First-principles data

## amorphous InGaZnO4, O atom (bonded to 2 In, 1 Ga and 1 Zn; 2.06 Å from the defect) at an O vacancy holding one H (charge -1; as H on metal; the missing O was bonded to 2 In, 1 Ga and 1 Zn; nearest metals In at 1.6 Å, In at 2.0 Å, Zn at 2.2 Å, Ga at 3.3 Å and Ga at 3.4 Å)
HSE06 on r2SCAN geometries results
remark: such values missed their lab check; a learned potential made the glass; metals trap two of the electrons, and in HSE06 such forms are almost never as stable as charge +1
NQCC C_Q for ¹⁷O: 1.95 MHz

## amorphous In-Ga-Zn-O (In:Ga:Zn = 10:1:1), O atom (bonded to 2 In and 1 Ga at 1.83 to 2.13 Å) (the lower in coupling of 2 such), pristine, quenched model 1
r2SCAN results
remark: such values missed their lab check; a learned potential made the glass; the sign means little, as η is near 1
NQCC C_Q for ¹⁷O: -4.03 MHz
quadrupolar asymmetry parameter η_Q: 0.92